With r²SCAN, we obtain for the xenotime-type DyAsO4 (310) surface a surface formation energy of 0.91 J m⁻².

With r2SCAN+U, with HSE06's ε∞, we obtain for MgNiSi2O6 in C2/c a highest phonon frequency at Γ with the non-analytical term correction of 1133 cm⁻¹.

Calculations on the lanthanum iron aluminum arsenide La6Fe9Al4As in I4/mcm with r²SCAN yield a B0 of 63 GPa.

With AMSET without the carriers' screening of phonons (r2SCAN's bands fitted to HSE06's, without spin-orbit coupling), we obtain for stannite CuZn2GaSe4 (temperature: 600, bands: hse06, carriers: holes, doping: 19) a Seebeck coefficient calculated with AMSET at 600 K and a hole concentration of 10¹⁹ cm⁻³ of 474 uV/K, an AMSET power factor S²σ at optimal hole doping at 600 K of 24.8 μW/(cm K²), an AMSET best-axis power factor S²σ at optimal hole doping at 600 K of 25.4 μW/(cm K²), an AMSET peak σS² along the most favorable axis divided by σS² along the least favorable axis at equal p-type doping and 600 K of 1.1 and a peak p-type ZT at 600 K with an assumed lattice thermal conductivity of 0.85.

Calculations on ordered Sc2Se0.5S2.5 in Cm with HSE yield a computed minimum direct energy gap of 2.26 eV.

With r2SCAN+D4, we obtain for Sb3AsTe6 in Cm an enthalpy of formation of -0.09 eV atom⁻¹.

Calculations on the Ta-Os compound TaOs2 in Cmcm with r²SCAN yield a crystal density of 20.22 g/cm³, an energy relative to the most stable decomposition products of 213 meV/atom, a cohesive energy of 8.11 eV atom⁻¹ and a total DOS at the Fermi energy of 1.02 per eV per atom.

With GGA-PBEsol, we obtain for the (110) face of Nb-Pt compound NbPt2 in Immm an E_vac − EF of 4.98 eV.